Task: estimate the r2SCAN+rVV10 result for the etch step *Ga + *OH + HCl(g) + H2O(g) → *Ga-Cl + H2O(g) + H2O(g) (HCl turning OH into H2O, with H2O as the proton's relay) on hydroxylated β-Ga2O3(010), with 5.8 terminal OH and 5.8 bridging OH per nm² (1.37 nm² cell).
Answer: Ga–Cl distance of the newly created bond at the product geometry 2.31 Å